First-principles data

Mn2Pt3Pd3 in P1
functional: DFT-PBEsol
magnetic moment per atom: 0.00 μB/atom